SiCl2 adsorbed on Si(100)-(2×1), with one H on each dimer atom, coverage 0.85 per nm², reacted: its Si on 2 Si, inserted into a surface bond, and in the surface 1 Si-Si bond opened by r2SCAN+rVV10 (remark: not checked against measurements; other products may be lower) => reaction energy for chemisorption from the gas, with reaction at the surface (negative = exothermic) -0.97 eV
AlCl₃ adsorbate on OCH₃-modified α-cristobalite SiO₂(101) (OCH₃: 4.9 nm⁻²), coverage 0.61 per nm², reacted: split into AlCl2 (on O) and CH3Cl (with CH3 from the surface, unbound), 1 Al-Cl bond opened by rev-vdW-DF2//r2SCAN+rVV10 (remark: not checked against measurements; counts from the monomer, though the vapour can be largely dimers; other products may be lower) => reaction energy for chemisorption from the gas, with reaction at the surface (negative = exothermic) -1.48 eV